AuBr3 (space group R-3m) / WC / density of electronic states g(E) within roughly 0.2 eV on either side of the Fermi level 0.467 states/eV per atom / mean Fermi speed 2.384 10⁵ m/s
Pt3C (space group P6_322) / rSCAN / density of electronic states g(E) within roughly 0.2 eV on either side of the Fermi level 0.520 states/eV per atom